Within the Bethe-Salpeter equation (on r²SCAN's bands), BaNiO2 (space group No. 63) is found to have a lowest singlet exciton binding energy from the Bethe–Salpeter equation of 0.723 eV, an energy of the first bright exciton relative to the lowest singlet exciton of 651 meV, a total oscillator strength of the first bright excitonic transition of 0.64 per nm³ and an exciton singlet–triplet splitting of 635.2 meV.
SnICl (space group Pnma) was studied in r²SCAN+rVV10 with independent particles and HSE06's gap, where absorption reaches 1 per μm, where its E(α = 1 μm⁻¹) equals 3.18 eV.
In experiments on BAsO4 (tetragonal, I-4), the refractive index is 1.68 (at 589 nm). Within r²SCAN, of the electrons alone, at long wavelengths, quartz-type boron arsenate (space group No. 152) is found to have an index of refraction of 1.752 and an optical birefringence of 0.036.
Ni3Si7P10 (space group No. 5) was studied in PBEsol, Reuss's bound at 300 K, where its PBEsol-calculated K_Reuss at room temperature equals 109.8 GPa.
Within r²SCAN, Cd2GeSiO6 (space group No. 146) is found to have a ρ of 6.46 g/cc, an energy above the lowest-energy combination of other phases of 87 meV atom⁻¹ and an atomisation energy per atom of 4.69 eV/atom.
BaSrMgTeO6 (space group No. 216) was studied in r²SCAN, where its effective hole mass mh* along the direction of largest mass equals 2.034 m₀ and its energy separation between the highest and second-highest valence bands at the VBM k-point equals 0.00 eV.
Within r²SCAN+rVV10, KHgScSe3 (space group No. 63) is found to have a heat of formation of -1.28 eV/atom.
Within r²SCAN+D4, ScTeBr (space group No. 59) is found to have a conduction-band density of states effective mass of 2.55 m₀, a smallest vertical gap to the next band up among states near the conduction band edge of 0.00 eV, a lightest principal electron mass of 1.07 m₀, a maximum directional electron effective mass of 2.55 m₀, an interband spacing to the next-higher band at the electron band edge of 0.00 eV and a hole DOS mass of 1.04 m₀.